First-principles data

Task: estimate the DD-PBE0 on HSE06 geometries result for In$_\text{C}$ in C (carbon) in Fd$\bar{3}$m, #227 (charge +1, spin 1, about C3v symmetry, nucleus: C with 4 C at 1.51 to 1.55 Å, 2.27 Å from the atom with the most spin, mean of 3 alike).
Answer: ¹³C Fermi contact term a 9.28 MHz, dipolar ¹³C hyperfine coupling constant T (A∥ = a$_{iso}$ + 2T) 2.31 MHz and Voronoi spin population of the atom 0.032 electrons

Task: estimate the PBEsol on HSE06 geometries result for the Mg$_\text{Si}$-Mg$_\text{Si}$ associate in 4H-silicon carbide (4H polytype, charge -1, spin 3/2, on the hexagonal site of Si and the quasi-cubic site of Si, about C1 symmetry, nucleus: C with 2 Si at 1.80 Å and 2 Mg at 2.07 to 2.09 Å, with the most spin).
Answer: ¹³C Fermi contact term a 12.6 MHz, dipolar ¹³C hyperfine coupling constant T (A∥ = a$_{iso}$ + 2T) 12.6 MHz and Voronoi spin population of the atom 0.561 electrons